Calculated properties

At the r2SCAN level, an O atom (bonded to 1 In, 1 Ga and 2 Zn; 3.43 Å from the defect) at interstitial H (charge +1; as a hydroxyl; nearest metals Zn at 2.4 Å, Zn at 2.5 Å, Zn at 2.6 Å, In at 2.7 Å and Zn at 2.9 Å) in amorphous InGaZnO4 (remark: not checked against measurements; a learned potential made the glass; includes a lasting rearrangement of the glass; without the cell's charged background, about 0.2 eV higher per unit of positive charge; with the core hole its sign may differ) shows an O 1s XPS binding energy shift (initial-state approximation) referenced to the mean of all O sites in the defect-free film of 0.04 eV and an initial-state O 1s core-level shift (CLS) from the same atom's binding energy in the pristine structure of 0.00 eV. At the r2SCAN level, an O atom (bonded to 1 In and 2 Ga; 2.83 Å from the defect) at an O vacancy (charge +2; the missing O was bonded to 1 In and 2 Ga; nearest metals Ga at 2.4 Å, In at 2.5 Å, Ga at 2.9 Å, Ga at 2.9 Å and Ga at 3.3 Å) in amorphous In-Ga-Zn-O (In:Ga:Zn = 1:4:1) (remark: not checked against measurements; a learned potential made the glass; without the cell's charged background, about 0.2 eV higher per unit of positive charge; with the core hole its sign may differ) shows an O 1s XPS binding energy shift (initial-state approximation) referenced to the mean of all O sites in the defect-free film of -0.21 eV and an initial-state O 1s core-level shift (CLS) from the same atom's binding energy in the pristine structure of 0.24 eV. At the r2SCAN level, an O atom (bonded to 3 In; 2.35 Å from the defect) at an O vacancy holding two H (charge +2; as one H on metal and a hydroxyl; the missing O was bonded to 4 In; nearest metals In at 2.0 Å, In at 2.1 Å, In at 2.7 Å, In at 2.8 Å and In at 3.8 Å) in a-In₂O₃ (remark: not checked against measurements; a learned potential made the glass; without the cell's charged background, about 0.2 eV higher per unit of positive charge; with the core hole its sign may differ) shows an O 1s XPS binding energy shift (initial-state approximation) referenced to the mean of all O sites in the defect-free film of 0.44 eV and an initial-state O 1s core-level shift (CLS) from the same atom's binding energy in the pristine structure of 0.53 eV. According to r2SCAN, an O atom (bonded to 2 Ga and 1 Zn; 3.67 Å from the defect) at interstitial H (charge -1; as a hydroxyl; nearest metals Ga at 2.3 Å, Zn at 2.5 Å, Ga at 2.8 Å, Zn at 2.8 Å and Ga at 2.9 Å) in amorphous In-Ga-Zn-O (In:Ga:Zn = 1:3:2) (remark: not checked against measurements; a learned potential made the glass; metals trap two of the electrons, and in HSE06 such forms are almost never as stable as charge +1; without the cell's charged background, about 0.2 eV higher per unit of positive charge; with the core hole its sign may differ) has an O 1s XPS binding energy shift (initial-state approximation) referenced to the mean of all O sites in the defect-free film of -0.20 eV and an initial-state O 1s core-level shift (CLS) from the same atom's binding energy in the pristine structure of 0.07 eV.